Computed values

Calculations on the reaction Al(HCOO)2* + F* → Al vacancy + AlF(HCOO)2(g) at a top Al atom (originally bonded to 5 F) on α-AlF<sub>3</sub>(11-20) surface (A = 1.39 nm² per surface cell) with r2SCAN+rVV10 (remark: not checked against measurements) yield a desorption energy (E<sub>des</sub>) of the etch product of 6.05 eV.